Calculated properties

compound; symmetry; system; theory; remark; result
amorphous In-Ga-Zn oxide (In:Ga:Zn = 4:1:1); -; "Zn atom (bonded to 4 O; 3.59 Å from the defect) at interstitial H (charge -1; as a hydroxyl; nearest metals In at 2.4 Å, Ga at 2.5 Å, In at 2.5 Å, In at 2.6 Å and Zn at 2.7 Å)"; r2SCAN meta-GGA; "not checked against measurements; a learned potential made the glass; it may ionize in a larger cell; metals trap two of the electrons, and in HSE06 such forms are almost never as stable as charge +1; includes a lasting rearrangement of the glass; without the cell's charged background, about 0.2 eV higher per unit of positive charge; with the core hole its sign may differ"; "initial-state Zn 1s core-level binding energy shift relative to the Zn average in the defect-free film -0.10 eV; Zn 1s binding energy shift without final-state effects, relative to the same atom in the absence of the defect 0.00 eV"
La2Si2O7 with an amorphous structure; -; reaction Si-O + H2 → Si-H + H-O of one molecule with one Si-O bond, for cleavage of one 1.64 Å bond chosen for its low final-state energy, with attack on Si bound to 4 O and the leaving O bridging 1 Si and 2 La at 96° and 108° to the cleaved bond; r2SCAN+rVV10; "not checked against measurements; a learned potential made the glass; other bonds change too; the search is unsure in glasses with a metal"; reactant complex energy with respect to the isolated molecule and the empty glass 0.20 eV
reaction MoH2Cp2* → MoH2(cyclo[CCHCHCHCH])(Cp)* + H* on Mo(111); -; -; harmonic transition-state theory on RPBE//rev-vdW-DF2; "an adsorbate's ring lies on the surface, and has nearly left its metal; it probably has a faster way to split; only an estimate, as no saddle converged; further bonds break past the saddle"; "log10(kf/s⁻¹) at 200 °C 2.2; log10(kf/s⁻¹) at 300 °C 4.2; log10(kf/s⁻¹) at 400 °C 5.6; lg(k_rev/s⁻¹) at 300 °C, site-normalised, unit coverages -0.5"
interstitial Mo in amorphous SrTiO3; -; q = +1, EF = Eg/2 above the VBM, average of the lowest-energy sites of all cells; r2SCAN meta-GGA; "not checked against measurements; a learned potential made the glass"; "E_sol (ref. bulk Mo) 1.61 eV; solution energy relative to a free Mo atom -4.01 eV"
α-cristobalite SiO2(101) slab bearing 4.9 single silanols (≡Si-OH) per square nanometer of surface; -; "band of the O-H stretch of weakly hydrogen-bonded OH bonded to Si (the lower in wavenumber of 2 such; one mode per cell) at the reacting site before the step O-H* + Hf(NEt2)4 → O-Hf(NEt2)3* + HNEt2, 1.6 nm² surface cell"; r2SCAN+rVV10; such values missed their lab check in r2SCAN+rVV10; "ν̃_harm 3697 cm^-1; ν̃_harm with H replaced by ²H 2693 cm^-1"
otherwise hydrogen-covered silicon (110) face; -; those unreacted Si-H bonds that were held in place (9 per cell) around the step SiH3CH3(g) → SiH2CH3* + H* (at two bonded surface atoms (bare Si and bare Si)), 1.3 nm² surface cell; finite-field PBEsol; "not checked against measurements; the product may have lower forms; each bond is taken as a local mode"; total integrated IR intensity of their stretching bands after the step (out-of-plane polarization) 56 km/mol
the reaction NH3* → NH2* + H* on Ir(211) precovered with 9.1 NH per nm²; -; 1.09 nm² cell; harmonic transition-state theory on RPBE//rev-vdW-DF2; -; "log10(kf/s⁻¹) at 200 °C -1.2; log10(kf/s⁻¹) at 300 °C 1.3; log10(kf/s⁻¹) at 400 °C 3.0; log10(reaction probability per collision from the gas) at 300 °C, site blocking by the layer ignored -13.4"
free-standing (111) slab of monoclinic (P21/c) Hf0.5Zr0.5O2 with 6 cation layers; -; Hf and Zr in alternate planes, bare, doped with 1 Ge for Hf per 49 Å² cell, dopants in the outermost cation layer; r2SCAN on r2SCAN+rVV10 geometries; "not checked against measurements; includes a lasting rearrangement of the host"; "reaction energy for Ge doping that consumes rutile GeO2 and yields monoclinic HfO2 0.183 eV per Ge; ΔE_vac(doped) − ΔE_vac(undoped) with ΔE_vac taken as dopant-side face minus far face 0.40 eV"
an extra Ta atom in amorphous Ru80P20; -; relaxed from the largest voids, mean over sites; r2SCAN meta-GGA; "not checked against measurements; a learned potential made the glass; other atoms move most in some hops"; insertion energy at the transition state of the easiest hop, with respect to bulk Ta 1.05 eV
Mg/Ge co-doped zinc-blende AlN (4.17% Mg and 4.17% Ge, as fractions of cation sites); -; fully relaxed Al44Mg2Ge2N48 supercell, one special quasi-random structure; HSE06 on r2SCAN+rVV10 geometries; not checked against measurements; "VBM position with the wurtzite VBM as zero, anion-aligned 0.56 eV; conduction band minimum relative to that of the wurtzite phase, anion-aligned -0.99 eV"
oxygen vacancy near the a-Al2O3/β-Ga2O3(-201) interface; -; 3-coordinated site (all Al) in amorphous Al2O3, 1.1 Å away from interface 1; r2SCAN meta-GGA; "one site in one model; not converged with the cell's size; a lower structure may be missing; the same calculation in HSE06 missed its lab check"; effective correlation energy U for defect charge q = +1 -0.35 eV
Ga3AlP4; P-43m, cubic; Pt_Ga, ordered alloy; DD-RSH-CAM; -; "shortest Pt–P bond length, q = +1 2.30 angstrom; magnitude of the Pt displacement from its lattice site for defect charge +1 0.23 angstrom; shortest Pt–P bond length, q = 0 2.34 angstrom; magnitude of the Pt displacement from its lattice site for defect charge 0 0.01 angstrom; shortest Pt–P bond length, q = -1 2.32 angstrom; magnitude of the Pt displacement from its lattice site for defect charge -1 0.19 angstrom"
adsorbate-free GaAs(001)-β2(2×4); -; neutral Bi atom on As's site, 2.55 nm² supercell; r2SCAN+rVV10; -; "average Bi–host bond length in the topmost atomic layer 2.75 angstrom; mean length of the Bi atom's bonds to the host (in the third atomic layer (a fourfold site)) 2.72 Å; mean length of the Bi atom's bonds to the host (in the third atomic layer (a threefold site next to one anion)) 2.75 Å; mean length of the Bi atom's bonds to the host in the fifth atomic layer 2.67 angstrom; mean length of the Bi atom's bonds to the host (in the seventh atomic layer) 2.65 Å"
reaction Ni(CH2CHCH2)2* → Ni(CH2CHCH2)* + CH2CHCH2* on Ni-terminated δ-Ni2Si(100) (axes b < a < c) precovered with 22.9 Ni per nm²; -; supercell area of 1.05 nm²; r2SCAN+rVV10//rev-vdW-DF2; "the same calculation in rev-vdW-DF2 missed its lab check on clean surfaces' barriers; may include the slab's own magnetism; close to its periodic image, so may depend on the cell's size; an adsorbed state may be short-lived; no saddle, as the path falls straight to the products"; forward barrier on the proposed reaction coordinate, measured from the adsorbed reactant 0.08 eV
a shorted capacitor of polar (Pca21) ZrO2 (001) between Mo(110) electrodes; -; 8 cation planes thick, bcc Mo strained to fit the film, abrupt single-domain model, polarization counted from cubic fluorite, with 1/2 F added for each outermost cation at its top interface, polarized toward the top interface; PBEsol on r2SCAN+rVV10 geometries; "not checked against measurements; includes any change in the interface's reconstruction"; energy change from the stoichiometric interface (relative to F2 at 0 K, uncorrected) -3.94 eV per F added
cyclo[CH2CH2CH2CH2CH]_ads → cyclo[CH2CH2CH2CHCH]_ads + H_ads at the copper (111) surface; -; -; rev-vdW-DF2; this method missed its lab check; forward activation barrier from the adsorbed reactant 0.55 eV
TiO2; P4_2/mnm, tetragonal; (111)-oriented surface, rutile-type, 15.3 Å slab relaxed in a 1×1 cell, corrugated cut interlocking by 0.24 Å, O-terminated on both sides, one face, O atom 0.65 Å below the outermost atom; r2SCAN meta-GGA; "may depend on the slab's thickness; the clean faces are a reconstruction, which may need heat to form"; "out-of-plane displacement Δz from the bulk site (positive outward) -0.06 angstrom; in-plane displacement from the bulk position 0.62 angstrom; net Bader charge -1.21 e; shortest O-Ti interatomic distance 1.901 angstrom"
2H-AlN; -; V_Al–C_N center, total spin moment of 0 μB in the 0 charge state and 1 μB in the -1 charge state, with a metastable structure in the -1 charge state; HSE06 hybrid DFT; "it has rearranged away from the named sites; one charge is never the lowest (negative U); the same atoms are lower as another defect"; "mass-weighted atomic displacement between the relaxed 0 and -1 charge states 1.11 amu^½ Å; maximum atomic displacement between charge states 0 and -1 0.09 angstrom"
elementary step Hf(NH3)Br2* → Hf(NH3)Br* + Br* at the Hf/N-terminated (100) surface of HfN; -; -; harmonic transition-state theory on rev-vdW-DF2; "this method missed its lab check on barriers; a lower minimum than the products' lies just after the saddle"; lg(k_rev/s⁻¹) at 300 °C, site-normalised, unit coverages 11.9
cassiterite (SnO2); -; Zn_Sn, spin-1/2 center with charge -1, near-Cs symmetry; DD-PBE0 on HSE06 geometries; -; "total spin-up minus spin-down population of the O atoms 1.02 electrons; total spin-up minus spin-down population of the Sn atoms -0.01 electrons; total spin-up minus spin-down population of the Zn atoms 0.00 electrons"
β-Si3N4(0001) with NH2 and NH coverages of 6.0 and 6.0 nm⁻²; -; gain peak (mostly the antisymmetric N-H stretch of weakly hydrogen-bonded NH2 bonded to Hf and Si) in the infrared difference spectrum (after less before, reacting groups only, field normal to the surface, 20 cm-1 line width) of the step N-H* + N-Hf(NH2)3* → (N)2Hf(NH2)2* + NH3 (earlier: HfCl4 binds at N-H and loses Cl as HCl, then NH3 replaces the grafted group's Cl with NH2, releasing HCl (three times)), 1.5 nm² surface cell; r2SCAN+rVV10; "such values missed their lab check in r2SCAN+rVV10; the product may have lower forms"; ν̃_harm 3503 cm^-1
Si0.5Ge0.5(100)-(2×1), with one Cl on each dimer atom; -; recoil ejection of GeCl from the surface, kick along the outward normal to the group GeCl as a whole, which has 3 Ge-Si bonds to the surface and whose Ge lies 2.09 Å below the highest atom, 1.22 nm² cell at 0 K; r2SCAN meta-GGA; -; "⟨d(Ge-Si)⟩ to the surface before the kick 2.42 angstrom; pre-kick Ge-Cl bond length in the group 2.17 angstrom; summed Bader atomic charges of the moiety before the momentum kick -0.29 e"
zincblende ZnSe; F-43m, cubic; Mn_Zn; r2SCAN meta-GGA; -; "shortest Mn–Se bond length, q = 0 2.52 angstrom; magnitude of the Mn displacement from its lattice site for defect charge 0 0.02 angstrom"
c-In2O3; -; Mg_In–Hf_In center, charge +1, spin 1/2, on the In site with 6 O at a mean 2.18 Å and the In site with 6 O at a mean 2.19 Å, about C1 symmetry, nucleus: O with 4 In at 2.13 to 2.32 Å, 2.66 Å from the atom with the most spin; HSE06 hybrid DFT; -; "¹⁷O Fermi contact term -16.7 MHz; ¹⁷O anisotropic HFCC A_aniso (A∥ = A_iso + 2A_aniso) -20.2 MHz; eQV_zz/h at the ¹⁷O nucleus -1.80 MHz; electric field gradient asymmetry parameter 0.44; atomic spin population (Voronoi partitioning) 0.115 electrons; s-orbital spin population in the atom's PAW sphere 0.003 electrons"
MgO; Fm-3m; Ga on Mg's site next to a vacancy of O, charge 0, spin 1/2, about C4v symmetry, nucleus: O with 6 Mg at 2.10 to 2.11 Å, 4.51 Å from the atom with the most spin, mean of 4 alike; DD-PBE0 on HSE06 geometries; the sign means little, as η is near 1; eQV_zz/h at the ¹⁷O nucleus -0.17 MHz
wurtzite GaN; P6_3mc, hexagonal; Mg_Ga–Mg_Ga center, spin-1/2 center with charge -1, near-Cs symmetry; r2SCAN on HSE06 geometries; -; "total spin-up minus spin-down population of the Ga atoms -0.03 electrons; total spin-up minus spin-down population of the Mg atoms 0.02 electrons; total spin-up minus spin-down population of the N atoms 1.00 electrons"
GaAlAs2 (P-4m2) at a substitutional Be doping level of 1.4×10²¹/cm³ (12.5% of Al positions); -; ordered alloy, periodically repeated neutral dopants, lattice constants fixed at the undoped r2SCAN values, no SOC; HSE06 on r2SCAN geometries; this method missed its lab check; "absorption-edge blueshift of the pristine host in the rigid-band approximation (RBA) at equivalent hole doping 0.389 eV; optical m* (undoped host, RBA, same hole density p) 0.494 m_0; unscreened plasmon energy of the undoped host at matched hole density in the rigid-band approximation (RBA) 1.95 eV"
hydroxylated m-HfO2(001) at a bridging OH coverage of 7.6 nm⁻²; -; "surface Hf atom (bonded to 6 O, and to F of the adsorbate; 1.2 Å below the adsorbate-free surface's top heavy atom) beside intact adsorbed hexafluoroacetylacetone (enol), 0.95 nm⁻² coverage"; HSE06 ΔSCF on r2SCAN+rVV10 geometries; "its lab check passed, but had no case like this; at best metastable, as a reacted form is lower; less sure for a transition metal in a compound"; Hf 4f7/2 BE shift from the substrate signal 0.58 eV
dangling bond of Si3≡C• type near the SiO2 interface with both polar faces of 4H-SiC (model 3); -; 0.7 Å into the 4H-SiC from interface 2, the C face, (000-1), of 4H-SiC against SiO2, total charge 0, reaction: C-H → bare C + H in a nearby bond; HISS + transition-state theory with a kT/h prefactor; "one path at one site in one model; the bonds that change differ from those named; the same calculation in HSE06 missed its lab check"; "log10 of the ZPE-corrected forward rate constant in s⁻¹ at 125 °C -35.8; log10 of the ZPE-corrected forward rate constant in s⁻¹ at 400 °C -15.7; log10 of the reverse-reaction rate per second with zero-point vibrational energy correction, 125 °C 8.8; log10 of the reverse-reaction rate per second with zero-point vibrational energy correction, 400 °C 10.7"
Si2N2O; -; recoiling Si atom, sinoite-type, c < b < a setting, N_3O_1 site, 200-atom supercell, 0 K, PKA direction ~3° from [-100], 15° from a nearest-neighbour bond direction, impact parameter 0.2 Å to the Si atom 3.1 Å ahead, one run with a 27.1 eV PKA; r2SCAN molecular dynamics; -; "primary knock-on atom (PKA) kinetic energy Ek at a simulation time of 3.3 fs 19.71 eV; primary knock-on atom (PKA) kinetic energy Ek at a simulation time of 4.98 fs 10.67 eV; primary knock-on atom (PKA) kinetic energy Ek at a simulation time of 7.77 fs 3.61 eV; primary knock-on atom (PKA) kinetic energy Ek at a simulation time of 11.31 fs 2.15 eV; primary knock-on atom (PKA) kinetic energy Ek at a simulation time of 16.22 fs 1.30 eV; primary knock-on atom (PKA) kinetic energy Ek at a simulation time of 24.4 fs 0.64 eV"
zincblende BP; -; Ca_B; r2SCAN with HSE06 band edges; this method missed its lab check; "maximum stable charge state, q_max 1 e; q_min (lowest stable charge state) -1 e"
dissociation of aqueous [Y(C5H7O2)(H2O)6]²⁺ into [Y(C5H7O2)(OH)(H2O)5]⁺ and H⁺; -; ligand, in any protonation state: acetylacetonate; ωB97M-V/SMD//B3LYP-D4 with no outer waters and a literature proton hydration energy; "this method missed its lab check; the method's mean absolute error on like measurements is 4.1 log units"; "pK_a at 25 °C 8.5; standard-state reaction Gibbs free energy (25 °C) 48.7 kJ/mol"